| formula | symmetry | method | remark | formation energy [eV per atom] |
|---|---|---|---|---|
| C1 I1 Y1 | C2/m | vdW-DF-cx | doubtful: it includes the strain energy of another functional's geometry | -1.11 |
| hafnium zirconium titanium telluride Hf<sub>2</sub>ZrTiTe<sub>8</sub> | P2/m | PBE+D3(BJ) | - | -0.80 |